We ran scattering in proportion to the density of states in r2SCAN on K3Cu3P2 (R-3m) (temperature: 600, doping: 19) and found that its Seebeck coefficient at 600 K and an electron concentration of 10¹⁹ cm⁻³ (scattering rate proportional to the DOS) is -357 μV K⁻¹ and its S (p = 10¹⁹ cm⁻³, T = 600 K, 1/τ ∝ DOS) is 428 μV K⁻¹.